First-principles data

With GGA-PBEsol, we obtain for IrPd<sub>3</sub> (Pm-3m, No. 221) an energy of mixing from Pd and Ir in the Fm-3m structure of 129.7 meV/atom, a Poisson's ratio (Hill average) of 0.327, a longitudinal speed of sound in a polycrystal of 5.066 km/s, a transverse speed of sound in a polycrystal of 2.567 km/s and an elastic Debye temperature of 352.6 K. Calculations on Ir<sub>3</sub>Pd (Pm-3m, No. 221) with GGA-PBEsol yield an energy of mixing from Pd and Ir in the Fm-3m structure of 174.2 meV/atom, a Poisson's ratio (Hill average) of 0.297, a longitudinal speed of sound in a polycrystal of 5.248 km/s, a transverse speed of sound in a polycrystal of 2.819 km/s and an elastic Debye temperature of 387.2 K.